Computed values

According to r²SCAN shifted to the HSE06 gap, orthorhombic lanthanum gallate has a refractive index at long wavelengths of 2.06, an electronic permittivity of 4.26, a refractive index at 589 nm of 2.10, a birefringence at long wavelengths of 0.029, a birefringence at 589 nm of 0.031 and a Abbe number of 43. According to r²SCAN shifted to the HSE06 gap, BaCuF5 (C2/m) has a refractive index at 589 nm (nearly perpendicular to the bc plane) of 1.68, a refractive index at 589 nm (at 3° from c) of 1.76 and a refractive index at 589 nm (along b) of 1.96. According to DFT (r2SCAN), AgAu2MgZn2 (P-3m1) has an elastic constant (C11) of 178 GPa, an elastic constant (C12) of 101 GPa, an elastic constant (C13) of 65.0 GPa, an elastic constant (C33) of 136 GPa, an elastic constant (C44) of 29.0 GPa and an elastic constant (C14) of -2.2 GPa. At the DFT (r2SCAN) level, CuGaY (P63/mmc) shows an electrons per atom (filled shells, Ga 4p) of 2.7 and a band centre from the Fermi level (filled shells, Ga 4p) of -2.03 eV. According to DFT (r2SCAN), Ga3PtRu2 (Cmmm) has a mean interband ε2 from 800 to 2500 nm of 20. According to DFT (r2SCAN), BBa2N3Sr (P4/mmm) has a mean electron effective mass of 0.47 m_e. According to r²SCAN+U+rVV10, NH4FeCl3 (P1) has an electron mass (along a) of 15 m_e. According to DFT (r2SCAN), Co3W (Pmmn) has a mean Bader charge (W) of 0.67 e and a mean Bader charge (Co) of -0.22 e.